First-principles data

Calculations on the neutral silicon vacancy (site 3 of 6) in monoclinic GeSi₆C₆Sn in Cm, no. 8 (42-atom simulation cell, with respect to the elemental phases) with r2SCAN meta-GGA yield an E_form of 6.26 eV. Calculations on antimony incorporated on the sulfur sublattice (4-fold site) in orthorhombic Ag₅PS₄Cl₂ in Amm2, no. 38 (1 of 12 replaced) with GGA-PBEsol (remark: doubtful) yield a net spin magnetic moment per cell of 0.333 Bohr magnetons and a largest local magnetic moment (spin contribution) of 0.044 Bohr magnetons. With PET-OMat-S (machine-learned potential), we obtain for triclinic Ga₃AsPSb in P1, no. 1 an excess enthalpy over a mechanical mixture of Imm2 Ga₃As₂Sb and Imm2 Ga₃P₂Sb of 1.803 meV per atom. With PW91, we obtain for rhombohedral In₂CN in R3̄m, no. 166 a DOS within ~0.4 eV of E_F of 0.418 states/eV per atom.